Simulation summary

Task: estimate the DFT (r2SCAN) result for orthorhombic HfZrS₄ in Pmmn, #59.
Answer: mean atomic volume 20.6 Å³/atom

Q: What does HSE06@PBE give for hexagonal RbPb₂PBr₂ in P6̄m2, #187 (+2% biaxial strain in the (0001) plane)?
A: The calculated band gap is 0.45 eV.

Q: What does PET-OMat-S (machine-learned potential) give for tetragonal CeRhCd₂In₃ in P4̄m2, #115 (+3% biaxial strain in the (100) plane, other dimensions held)?
A: The E_strained − E_unstrained is 18.59 meV per atom and the average in-plane stress (tensile positive) is 3.733 GPa.

Task: estimate the DFT (r2SCAN) result for a sheet of Bi2InSbS6 (remark: doubtful).
Answer: CBM depth below vacuum 4.72 eV